Calculated properties

[r²SCAN] InGaZnO4 in a low-density amorphous state at 5.53 g/cm³, O atom (bonded to 3 Ga; 3.97 Å from the defect) at an O vacancy (charge 0; the missing O was bonded to 1 Ga and 2 Zn; nearest metals Zn at 1.7 Å, Ga at 1.9 Å, Zn at 2.5 Å, Zn at 3.3 Å and Ga at 3.8 Å) (remark: not checked against measurements; a learned potential made the glass; it may ionize in a larger cell; with the core hole its sign may differ): initial-state oxygen 1s core-electron binding energy minus its mean value in the film without defects = -0.26 eV, initial-state O 1s core-level binding energy shift relative to the same atom in the defect-free structure = -0.11 eV